Pa-3 ZnSe2(100) on P4/nmm NdOBr(001)
functional: r²SCAN+rVV10 with HSE06 band edges
remark: 4f levels left out
valence offset (film less substrate): 2.42 eV
conduction offset (film less substrate): -1.42 eV